Calculated properties

Formula, Symmetry, Method, r2SCAN high-frequency relative permittivity
ZnS3, No. 113, r2SCAN meta-GGA, 4.11